Computed values

Formula	Space group	Functional	Remark	Energy of mixing from RbScC2O6 and RbScC2S6 in the R-3 structure [meV/atom]
RbScC2S5O	P1	GGA-PBEsol	doubtful: the cell and its end members may not have kept one structure	6.653